DFT results

When Ge on Zn's site in zinc-blende ZnSe (space group F-43m) (charge +2) is calculated with DFT (PBEsol), the Ge–Se interatomic distance (4 closest Se neighbours) is 2.42 Å and the harmonic germanium–selenium stretch constant for the 4 closest selenium atoms is 6.2 eV/Å².